First-principles data

Calculations on the reaction C8H20NSi* → CH2* + C7H18NSi* at a full inhibitor layer of butyl(dimethylamino)dimethylsilane (bound by SiMe2(nBu)(NMe2) → SiC8H20N* + ½ H2; 1.3 per nm²) on clean copper (111) surface (1.48 nm² of surface per supercell) with RPBE//r2SCAN+rVV10 (remark: r2SCAN+rVV10 missed its lab check on layers' densities and losses; other bonds change too; the products may lie far above their lowest places) yield an energy of reaction to the adsorbed products of 1.20 eV. Calculations on the reaction Cl* + HfCp(NMe2)3 → NMe2* + Hf(C5H5)Cl(NMe2)2 (HfCp(NMe2)3 = (cyclopentadienyl)tris(dimethylamido)hafnium) on chlorinated monoclinic HfO₂(1̄11) surface with 2.3 terminal and 6.9 bridging Cl atoms per nm² (1.31 nm² of surface per supercell) with r2SCAN+rVV10 (remark: this method missed its lab check on barriers; includes the strain of a crowded layer) yield a transition-state energy relative to the adsorbed state of 1.93 eV and an apparent barrier (transition state vs. separated reactants) of 1.19 eV. Calculations on the reaction [C5H7O2]* + Mo(CO)6 → [C5H7O2]Mo(CO)5* + CO at a full inhibitor layer of acetylacetone (enol) (bound by Hacac → C5H7O2* + ½ H2; 3.4 per nm²), less one molecule per cell, on bare TiN(100) (1.78 nm² cell, gas at 10 Pa) with transition-state theory on r2SCAN+rVV10 (remark: not checked against measurements; from a constrained structure, not a true saddle; the final products' energy is unknown; with estimated vibrations) yield a common logarithm of the net per-site reaction rate in s⁻¹ at 150 °C, competition from other reactions ignored of -23.0, a common logarithm of the net per-site reaction rate in s⁻¹ at 250 °C, competition from other reactions ignored of -19.0 and a common logarithm of the net per-site reaction rate in s⁻¹ at 350 °C, competition from other reactions ignored of -16.3. Calculations on the reaction Al(iBu)3 → Al(iBu)2* + iBu* (Al(iBu)3 = triisobutylaluminium) at a full inhibitor layer of butanethiol (bound by BuSH → C4H9S* + ½ H2; 5.7 per nm²), less one molecule per cell, on clean ruthenium (0001) surface (1.57 nm² of surface per supercell) with optB88-vdW//r2SCAN+rVV10 (remark: not checked against measurements; from a constrained structure, not a true saddle) yield an apparent barrier (transition state vs. separated reactants) of 3.37 eV and a transition-state energy relative to the adsorbed state of 4.53 eV. With transition-state theory on optB88-vdW//r2SCAN+rVV10, we obtain for the reaction C11H26NSi* + H2O → C11H27NOSi + H* at a full inhibitor layer of (dimethylamino)dimethyl(octyl)silane (bound by SiMe2(nOct)(NMe2) → SiC11H26N* + CH3*; 1.3 per nm²) on clean tungsten (110) surface (1.48 nm² supercell, gas pressure 10 Pa) (remark: r2SCAN+rVV10 missed its lab check on layers' densities and losses; crowded by its periodic images; the adsorbed and transition states count from slightly different forms of the surface; the loss may only thin the layer; the reference surface relaxed to a lower form) a common logarithm of the net per-site reaction rate in s⁻¹ at 150 °C, competition from other reactions ignored of -11.8, a common logarithm of the net per-site reaction rate in s⁻¹ at 250 °C, competition from other reactions ignored of -9.3, a common logarithm of the net per-site reaction rate in s⁻¹ at 350 °C, competition from other reactions ignored of -7.6 and a common logarithm of the net per-site reaction rate in s⁻¹ at 450 °C, competition from other reactions ignored of -6.4. Calculations on the reaction [C2H3O2]* + CoCp(CO)2 → [C2H3O2]Co(C5H5)(CO)* + CO (CoCp(CO)2 = dicarbonyl(cyclopentadienyl)cobalt) at a full inhibitor layer of acetic acid (bound by AcOH + OH* → C2H3O2* + H2O; 3.4 per nm²) on amorphous SiO2 with 4.1 OH per nm² (1.45 nm² cell, gas at 10 Pa) with transition-state theory on ωB97M-V//r2SCAN+rVV10 (remark: not checked against measurements; an unconfirmed saddle; its electronic state is in doubt; one patch of a glass that a learned potential made; the slab has a lower form; with estimated vibrations) yield a common logarithm of the net per-site reaction rate in s⁻¹ at 150 °C, competition from other reactions ignored of -12.1, a common logarithm of the net per-site reaction rate in s⁻¹ at 250 °C, competition from other reactions ignored of -9.8 and a common logarithm of the net per-site reaction rate in s⁻¹ at 350 °C, competition from other reactions ignored of -8.3. With transition-state theory on optB88-vdW//r2SCAN+rVV10, we obtain for MoF6 adsorbed on a full inhibitor layer of butanethiol (bound by BuSH → C4H9S* + ½ H2; 5.9 per nm²), less one molecule per cell, on clean molybdenum (110) surface (1.54 nm² of surface per supercell) (remark: not checked against measurements; with estimated vibrations) an Arrhenius desorption activation energy of the intact molecule at 400 °C of 1.96 eV, a lg(k_des/s⁻¹), molecular desorption, T = 250 °C of -2.7, a lg(k_des/s⁻¹), molecular desorption, T = 400 °C of 1.6 and a lg(k_des/s⁻¹), molecular desorption, T = 550 °C of 4.2.